First-principles data

| Compound | System | Theory | Remark | Reverse activation barrier from the separately adsorbed products [eV] |
|---|---|---|---|---|
| MoF$_{6}$* dissociation to MoF$_{5}$* + F* on B/Mo(110) with 23.2 B atoms/nm² | 1.12 nm² cell | r2SCAN+rVV10//rev-vdW-DF2 | the same calculation in rev-vdW-DF2 missed its lab check on clean surfaces' barriers; a ligand has nearly left the adsorbed molecule; only an estimate, as no saddle converged | 1.84 |